Calculated properties

Within DFT-r2SCAN, the (110) AlNiSi surface [F-43m, no. 216] (spin-unpolarized) is found to have a workfunction of 4.78 eV.

the (103) Ag5Al2Ni surface [P4/mmm, no. 123] (spin-unpolarized) was studied in DFT-r2SCAN, where its workfunction equals 4.42 eV.

The (10-10) surface of SnGe [P63mc] was studied in DFT-r2SCAN, where its workfunction equals 4.30 eV.

the (110) RuTa3 surface [P4/mmm, no. 123] was studied in DFT-r2SCAN, where its workfunction equals 4.58 eV.

the (201) tetragonal tantalum metal surface [P42/mnm, no. 136] was studied in DFT-r2SCAN, where its workfunction equals 3.95 eV. Experimentally, Ta (phase not stated) has a work function of 4.1 eV (clean surface).

the (110) Au3Mn surface [Pm-3m, no. 221] was studied in DFT-r2SCAN, where its workfunction equals 4.82 eV.

the (023) GaN2Ti4 surface [Cmcm, no. 63] was studied in DFT-r2SCAN, where its workfunction equals 3.59 eV.

Within DFT-r2SCAN, the (010) LaNaO6Rh2 surface [Pmn21, no. 31] is found to have a workfunction of 5.34 eV.

Within DFT-r2SCAN, the (110) Cu3Fe3Zn2 surface [P4/mmm, no. 123] is found to have a workfunction of 4.74 eV.

Within DFT-r2SCAN, the (10-11) facet of RuAs (ruthenium arsenide) [P63/mmc, no. 194] is found to have a workfunction of 4.80 eV.

Within r2SCAN+rVV10, the (015) Pd2Pt surface [Immm, no. 71] is found to have a workfunction of 5.29 eV.

the (311) MgCu2-type HfMo2 surface was studied in DFT-r2SCAN, where its workfunction equals 3.94 eV.

the (023) Cu2PaTe3 surface [Cmcm, no. 63] was studied in r2SCAN+rVV10, where its workfunction equals 4.98 eV.

the (211) Os4ScZr3 surface [Im-3m, no. 229] was studied in DFT-PBEsol, where its workfunction equals 3.37 eV.

The (101) surface of Hf3CoRh2Bi3 [Pnma] was studied in DFT-r2SCAN, where its workfunction equals 4.28 eV.

Within DFT-r2SCAN, the (11-21) AlB2-type yttrium diboride surface is found to have a workfunction of 2.49 eV.

Within DFT-r2SCAN, the (111) surface of FeAl3 [P42/mnm] (no spin) is found to have a workfunction of 4.24 eV.

Within DFT-r2SCAN, the (131) surface of MgTi2N3 [C2/m] is found to have a workfunction of 2.93 eV.

Within DFT-r2SCAN, the (010) AlHf2Si2 surface [Immm, no. 71] is found to have a workfunction of 4.37 eV.

The (201) surface of HoScGa [Pnma] was studied in DFT-r2SCAN, where its workfunction equals 3.44 eV.

The (010) surface of NaPd3H4 [Pbam] was studied in DFT-r2SCAN, where its workfunction equals 3.20 eV.

Within DFT-PBEsol, the (01-15) Ca2InPt3 surface [R-3m, no. 166] is found to have a workfunction of 3.75 eV.

The (150) surface of Y3Se2S [Immm] was studied in DFT-r2SCAN, where its workfunction equals 2.49 eV.

Within DFT-r2SCAN, the (100) Ca3O8Sc4 surface [P4332, no. 212] is found to have a workfunction of 2.81 eV.